DFT results

the reaction SiF2CH3* → SiFCH3* + F* on Ru(0001) was studied in r2SCAN+rVV10//rev-vdW-DF2 (remark: the same calculation in rev-vdW-DF2 missed its lab check), where its activation barrier from the adsorbed reactant equals 1.08 eV.

Within RPBE//rev-vdW-DF2, O-precovered Mo(110) (10.7 × 10¹⁴ O cm⁻²): H$_{2}$* → 2 H* (lateral cell area: 1.12 nm²) (remark: the layer has a lower arrangement that the search missed) is found to have an activation barrier from the adsorbed reactant of 0.18 eV, an energy of the transition state relative to the gas-phase reactant of 0.19 eV and an energy of the transition state less that on the clean surface, both relative to the gas of 0.33 eV.

Within rev-vdW-DF2, the reaction Ir(MeCp)(chd)* → Ir(cyclo[CH2CHCHCHCHCH])(MeCp)* + H* on Ir(111) (chd: 1,3-cyclohexadiene) (remark: this method missed its lab check) is found to have an activation barrier from the adsorbed reactant of 0.49 eV and an energy of the transition state relative to the gas-phase reactant of -0.69 eV.